At the DFT-r2SCAN level, SrSnTeO6 (P312) shows a Raman shift of the strongest line of 686 cm-1, an area % of the strongest Raman peak of 61, an absolute Raman efficiency of the dominant peak of 190 ×10⁻⁹ per cm per sr, a total Raman scattering efficiency S of 300 ×10⁻⁹ per cm per sr and a mean ε_∞ of 3.23.
At the DFT-r2SCAN level, LaPd2Al3 (P6/mmm) shows a Raman shift of the strongest line of 117 cm-1.
According to DFT-r2SCAN, T2-MgAl2C2 has a Raman shift of the strongest line of 388 cm-1, an area % of the strongest Raman peak of 84, an absolute Raman efficiency of the dominant peak of 690 ×10⁻⁹ per cm per sr, a total Raman scattering efficiency S of 830 ×10⁻⁹ per cm per sr and a mean ε_∞ of 7.28.
According to DFT-r2SCAN, ordered Hg0.5Zn0.5S (Pmn2_1) has a Raman shift of the strongest line of 260 cm-1, an area % of the strongest Raman peak of 21, an absolute Raman efficiency of the dominant peak of 560 ×10⁻⁹ per cm per sr, a total Raman scattering efficiency S of 2700 ×10⁻⁹ per cm per sr and a mean ε_∞ of 7.09.
At the DFT-r2SCAN level, BaGeB2S6 (P1) shows a Raman shift of the strongest line of 366 cm-1, an area % of the strongest Raman peak of 24, an absolute Raman efficiency of the dominant peak of 960 ×10⁻⁹ per cm per sr, a total Raman scattering efficiency S of 3900 ×10⁻⁹ per cm per sr and a mean ε_∞ of 5.73.
According to DFT-r2SCAN, SrHfGe2O7 (C2) has a Raman shift of the strongest line of 878 cm-1, an area % of the strongest Raman peak of 15, an absolute Raman efficiency of the dominant peak of 46 ×10⁻⁹ per cm per sr, a total Raman scattering efficiency S of 300 ×10⁻⁹ per cm per sr and a mean ε_∞ of 3.37.
According to r2SCAN+rVV10 and r2SCAN, (ClO2)GeF5 (C222_1) has a Raman shift of the strongest line of 1131 cm-1, an area % of the strongest Raman peak of 20, an absolute Raman efficiency of the dominant peak of 220 ×10⁻⁹ per cm per sr, a total Raman scattering efficiency S of 1100 ×10⁻⁹ per cm per sr and a mean ε_∞ of 2.47.
At the DFT-r2SCAN level, MgRh2SnO6 (R3) shows a Raman shift of the strongest line of 529 cm-1, an area % of the strongest Raman peak of 20, an absolute Raman efficiency of the dominant peak of 740 ×10⁻⁹ per cm per sr, a total Raman scattering efficiency S of 3700 ×10⁻⁹ per cm per sr and a mean ε_∞ of 7.75.
According to DFT-r2SCAN, β-triboron silicide has a Raman shift of the strongest line of 189 cm-1, an area % of the strongest Raman peak of 47, an absolute Raman efficiency of the dominant peak of 7300 ×10⁻⁹ per cm per sr, a total Raman scattering efficiency S of 16000 ×10⁻⁹ per cm per sr and a mean ε_∞ of 10.35.
According to r2SCAN+rVV10 and r2SCAN, ordered BaSe0.8S0.2 (Immm) has a Raman shift of the strongest line of 79 cm-1, an area % of the strongest Raman peak of 33, an absolute Raman efficiency of the dominant peak of 2.3 ×10⁻⁹ per cm per sr, a total Raman scattering efficiency S of 6.9 ×10⁻⁹ per cm per sr and a mean ε_∞ of 4.72.
According to r2SCAN+rVV10 and r2SCAN, Ba2CaBi2 (Cmc2_1) has a Raman shift of the strongest line of 78 cm-1, an area % of the strongest Raman peak of 16, an absolute Raman efficiency of the dominant peak of 890 ×10⁻⁹ per cm per sr, a total Raman scattering efficiency S of 5700 ×10⁻⁹ per cm per sr and a mean ε_∞ of 8.47.
According to DFT-r2SCAN, tribarium silicate (P-43m) has a Raman shift of the strongest line of 166 cm-1, an area % of the strongest Raman peak of 49, an absolute Raman efficiency of the dominant peak of 53 ×10⁻⁹ per cm per sr, a total Raman scattering efficiency S of 110 ×10⁻⁹ per cm per sr and a mean ε_∞ of 3.31.